DFT results

At the PBEsol level, SrMnCoP2 in I-4m2 shows a density of states within about 0.2 eV of the Fermi energy of 0.500 states/eV per atom.

According to r2SCAN, AuNi3 in Pm-3m (on the lattice of AuCu3) has a density of states within about 0.2 eV of the Fermi energy of 1.464 states/eV per atom, a ⟨vF⟩ of 2.161 10⁵ m/s, a spin polarization near the Fermi level of -77.89 % and a maximum local spin moment of 0.754 Bohr magnetons.